compound & symmetry & system & method & remark & result \\
\hline
reaction Si3H8* → SiH3SiH2* + SiH3* on Si-terminated IrSi(011) (axes b < a < c) precovered with 4.4 PF3 per nm² & - & surface cell area 1.57 nm² & rev-vdW-DF2 & further bonds break past the saddle & stretched Si–Si distance of the dissociating bond in the transition state 2.55 Å; ν‡ (magnitude of the imaginary frequency, fixed slab) 180 cm⁻¹; net adsorbate charge at the transition state from Bader analysis 0.16 e; ZPE correction to Ea,fwd 0.00 eV \\
amorphous InZnO_x (In/Zn = 5/1) & - & O atom (bonded to 4 In; 2.60 Å from the defect) at an O vacancy with one H 2.8 Å away (charge -1; as H on metal; the missing O was bonded to 3 In; the metals nearest to the vacant site are In at 1.5 Å, In at 1.9 Å, In at 2.3 Å, In at 2.8 Å and In at 3.4 Å) & HSE06 on r2SCAN geometries & such values missed their lab check; a learned potential made the glass; metals trap two of the electrons, and in HSE06 such forms are almost never as stable as charge +1 & oxygen-17 quadrupolar coupling C_Q 2.81 MHz \\
ferroelectric orthorhombic HfO2 & - & Sc substitutional on Hf complexed with interstitial H, charge -1, spin 1/2, about C1 symmetry, nucleus: Hf with 7 O at 2.05 to 2.30 Å and 1 H at 2.32 Å, 2.32 Å from the atom with the most spin & HSE06 & hardly checked against measurements for such a metal; this charge is never the stable one; the electron may be partly the host's own; the orbital term is left out, and may be large; the isotropic part lacks core polarization & ¹⁷⁷Hf A-tensor eigenvalue of smallest magnitude -3.99 MHz; ¹⁷⁷Hf HFC principal value Aii (second largest in magnitude) -12.2 MHz; ¹⁷⁷Hf HFC principal value Aii (greatest in magnitude) -13.7 MHz \\
adsorbed Cl atom on suspended monolayer MoS2 (2H phase) under 2% biaxial compression & - & - & rev-vdW-DF2 & such values missed their lab check & transition level ε(1+/0) measured from the VBM 0.08 eV; transition level ε(1+/0) measured down from the CBM 1.73 eV; Fermi-level position of the +1/0 charge-state transition, with the vacuum level as zero -5.99 eV; transition level ε(0/1−) measured from the VBM 0.96 eV; transition level ε(0/1−) measured down from the CBM 0.85 eV; Fermi-level position of the 0/-1 charge-state transition, with the vacuum level as zero -5.11 eV \\
Al3Hf & I4/mmm & TiAl3 prototype, Pearson symbol tI8 & PBEsol + non-self-consistent spin-orbit coupling on rescaled r2SCAN geometries & - & bulk electronic density of states at EF 0.309 states/(eV atom) \\
an extra Ca atom in amorphous LaAlO3 & - & charge +2, mean over cells & r2SCAN & a learned potential made the glass & Bader charge of calcium (Ca) at the beginning of the diffusion hop 1.60 e; initial-state total magnetic moment for migration 0.0 μB; distance from Ca to its nearest atom at the start of migration 2.26 Å; lattice strain energy of the amorphous network before the migration jump 3.29 eV \\
Ag & Fm-3m & Cu migration by the vacancy mechanism, on Ag's site, paired with a vacancy of Ag & optB86b-vdW on r2SCAN geometries & not checked against measurements & migration barrier in all three dimensions 0.64 eV; maximum saddle-point energy of the dopant-moving jumps, with the lowest dopant–vacancy pair as zero 0.64 eV; Eb(solute–vacancy), with Eb > 0 for attraction 0.01 eV \\
transition state for F diffusion into Rh(100) & - & 6 F adatoms per cell (10.4 per nm²), the least tightly bound one between its lowest-energy adsorbed and absorbed (up to 2.15 Å deep) states, the rest staying on the surface & rev-vdW-DF2 & the saddle leads to a state with another adatom moved & magnitude of the largest host-atom displacement from all F in the simulation cell 1.13 Å; F-induced host strain energy (supercell total for all F atoms) 3.55 eV \\
Si dangling bond (backed by three C) with Sb in place of the Si near the interface of nitrided SiO2 on the polar faces of 4H-SiC & - & interface 1, nitrided SiO2 against the Si face ((0001)) of 4H-SiC, 0.7 Å into the 4H-SiC & HSE06 & one site in one model; this method missed its lab check & isotropic Sb-121 hyperfine coupling constant of the atom with the largest spin density, charge state +1 2547.2 MHz \\
single H atom on the Ir(211) surface bearing 2.2 CH3C5H4 per nm² & - & surface cell area 1.82 nm² & rev-vdW-DF2 & - & net atoms-in-molecules (AIM) charge of the adsorbate -0.15 e; adsorption-induced work function change 0.03 eV; ω_max of the adsorbate (harmonic) 2068 cm⁻¹ \\
vacuum-separated Hf0.5Zr0.5O2 (011) slab containing 8 cation planes and constructed from the non-centrosymmetric orthorhombic structure (space group Pca2_1) & - & P ∥ c, alternating Hf/Zr planes, 3 HCl(ads)/37 Å² on each face & r2SCAN+rVV10 & not checked against measurements; includes the effect of the field from its faces' net charge; it may have no barrier to the lower form; only metastable & half the slab's total excess 2D stress along the 5.25 Å lattice vector (tensile positive) -1.23 N/m; excess stress per surface transverse to the 5.25 Å cell edge (positive values tensile) -2.01 N/m; per-face excess shear stress magnitude along the 5.25 Å cell vector 0.11 N/m \\
α-cristobalite SiO2(101) slab with 4.9 single Si–OH groups per square nanometer of surface & - & reaction In-O-H* + Ti(OMe)4 → In-O-Ti(OMe)3* + MeOH (next cycle's ligand exchange; following O-H* + InMe3 → O-InMe2* + CH4 and then O-InMe2* + H2O → O-InMe(OH)* + CH4 and then O-InMe(OH)* + H2O → O-In(OH)2* + CH4; the grafted In is bonded to one O and one OH of the surface), 1.63 nm² supercell & RPBE//r2SCAN+rVV10 & r2SCAN+rVV10 missed its lab check on barriers; the starting surface has a lower form & energy barrier relative to the adsorbed reactants 0.84 eV; E(TS) − E(separated reactants) 0.48 eV; backward activation energy from the adsorbed product complex 0.45 eV; effective barrier with desorption included (largest climb from any state to a later one along the reaction path) 0.84 eV \\
gas-phase reaction Hf(CH3O)(MeCp)2(CH3) + cyclo[OSiH2OSiH2] → Hf(OSiH2OSiH2(cyclo[C(CH3)CHCHCHCH]))(CH3O)(MeCp)(CH3) & - & second reactant: a molecular model of a siloxane ring of two Si; surface modeled: silica & transition-state theory with Eckart tunneling on PBE0-D3(BJ)//ωB97X-D3(BJ) & not checked against measurements & common logarithm of the high-pressure limiting rate coefficient in cm³ molecule⁻¹ s⁻¹ at 100 °C -23.9; common logarithm of the high-pressure limiting rate coefficient in cm³ molecule⁻¹ s⁻¹ at 200 °C -22.1; common logarithm of the high-pressure limiting rate coefficient in cm³ molecule⁻¹ s⁻¹ at 300 °C -20.9; common logarithm of the high-pressure limiting rate coefficient in cm³ molecule⁻¹ s⁻¹ at 400 °C -20.0 \\
ZrO2:(Si,Ce) in the polar Pca2₁ phase, on 3.12% and 3.12% of cation sites respectively & - & zero stress, single Zr30SiCeO64 SQS, homogeneous polarization switching via Pbcm, O ions crossing the cation planes & LDA & not checked against measurements & switching barrier Eb 136.5 meV per formula unit; energy difference between the reversed and initial states at fixed dopant positions 2.3 meV per formula unit; spontaneous polarization Ps (half the switched charge along c) 72.6 μC/cm2 \\
zinc-blende ZnSe & - & Al substitutional on Zn complexed with a Zn-site vacancy, charge -1, Cs symmetry, local vibrational mode: the 3rd highest of 3 & HSE06 at r2SCAN's lattice & - & ω_harm (64-site cell, 1 k-point) 341 cm⁻¹ \\
a-In–Ga–Zn–O with cation ratio In:Ga:Zn = 1:2:1 & - & In atom (bonded to 6 O; to 5 O without the defect; 2.74 Å from the defect) at an O vacancy with two H 2.2 and 4.7 Å away (charge +2; as one H on metal and a hydroxyl; the missing O was bonded to 2 In, 1 Ga and 1 Zn; the metals nearest to the vacant site are Zn at 2.0 Å, Ga at 2.1 Å, In at 2.5 Å, In at 2.9 Å and Ga at 3.2 Å) & HSE06 on r2SCAN geometries & such values missed their lab check, which had only other elements; a learned potential made the glass & C_Q(¹¹⁵In) -249 MHz \\